DFT results

At the WC level, ordered ZnSe₀.₅Te₀.₅ (Pmn2₁, No. 31) (remark: doubtful: it includes the strain energy of another functional's geometry) shows a formation energy of -0.5 eV per atom.
At the MACE-MPA-0 (machine-learned potential) level, NaLiSb2Se4 (Pmm2) (1 + 1 superlattice) shows a formation energy of -0.6 eV per atom.
At the PBE+D3(BJ) level, a 2D sheet of titanium disulfide shows a formation energy of -1.3 eV per atom.
At the BLYP level, ordered Zn₀.₅Cd₀.₅Te (P4̄m2, No. 115) (remark: doubtful: it includes the strain energy of another functional's geometry) shows a formation energy of -0.5 eV per atom.
According to LDA, KGeSb (P6₃mc, No. 186) has a formation energy of -0.3 eV per atom.
According to PBEsol, Cd3HgSeSTe2 (P3m1) (1 + 1 superlattice) has a formation energy of -0.4 eV per atom.
At the PBEsol level, NbMoTiVSi₄ (Pmm2, No. 25) (2/2 superlattice) shows a formation energy of -0.4 eV per atom.
At the PBEsol level, ScGaAl2O6 (Cm) (2 + 2 superlattice) shows a formation energy of -2.9 eV per atom.
According to PW91, MgCdZn2O4 (P4/mmm) (1 + 1 superlattice) has a formation energy of -1.6 eV per atom.
According to PBE, Pt₃Sb (I4/mmm, No. 139) has a formation energy of -0.2 eV per atom.
At the PBEsol level, GaAlBiSb (P3m1, No. 156) (3/3 superlattice) shows a formation energy of 0.0 eV per atom.
At the rev-vdW-DF2 level, a 2D sheet of tungsten ditelluride shows a formation energy of 0.0 eV per atom.
At the PET-OMat-S (machine-learned potential) level, CuAu-ordered In₀.₅Ga₀.₅Sb (P4̄m2, No. 115) shows a formation energy of -0.1 eV per atom.
According to PBE, CsSnClIBr (P4/mmm, No. 123) (2/2 superlattice) has a formation energy of -1.3 eV per atom.
At the rev-vdW-DF2 level, SnGe3Se2S2 (Pm) shows a formation energy of -0.4 eV per atom.
According to MACE-MPA-0 (machine-learned potential), La₄BiSbO₄ (P4/mmm, No. 123) (1/1 superlattice) has a formation energy of -2.8 eV per atom.